Calculated properties

CaCo2As2, thin (101)-oriented layer, about 11 Å thick (on the ordered crystal's own axes); r²SCAN; net moment: 0.27 μB per atom
CuAl7 (space group P2/m), gallium atom occupying an aluminum lattice site (site 2 of 5), 1 in 28; PBEsol; density of states within about 0.4 eV of the Fermi level: 0.386 states/eV per atom
WMo3S7Se (space group P3m1), neutral sulfur vacancy defect (site 2 of 7), 48-atom cell, from the pure elements; optB88-vdW (remark: doubtful: it includes the strain energy of another functional's geometry); defect formation energy: 3.36 eV
Pd2HgCoO4 (space group C2/m); PBE; density of states within about 0.2 eV of the Fermi level: 0.437 states/eV per atom
PbCl2-type ThS2 (space group Pnma), (001) surface, 8.6 Å film; r²SCAN+D3(BJ); ionization potential: 7.00 eV
Zn4S3Se (space group P3m1), neutral sulfur vacancy defect (site 2 of 3), 32-atom cell; PBEsol; computed widest gap near the Fermi level: 1.216 eV; computed gap between filled and empty levels: 1.216 eV
Pb2ZrTiO6 (space group P4mm), neutral Ti-on-Pb antisite, 30-atom cell; PBE; mean outward shift of the defect site's first shell of neighbours: -0.168 Å; largest shift of a host atom: 0.309 Å
TiSi (space group Cmmm), (010) surface, 4.1 Å film; PBEsol; work function: 3.71 eV
β-NaBH4 (space group P42/nmc), (001) surface, 11.6 Å film; PBEsol; electron affinity: 0.96 eV
Pd, (001) surface, 9.7 Å film; EAM (force field); surface energy: 1.36 J/m² [measured: Pd (fcc, Fm-3m): mean surface energy 2.1 J/m²]
rock-salt YS, (001) surface, 8.3 Å film; PBE+SOC; work function: 2.39 eV
In8TeSeS6 (space group Cm), tin atom occupying an indium lattice site (site 2 of 6), 12.5% Sn; PBE; lattice constant a: 9.324 Å; lattice constant b: 8.186 Å; lattice constant c: 12.14 Å; mean distance from the doped site to its 4 nearest neighbours: 2.854 Å; change in volume per atom: -3.980 %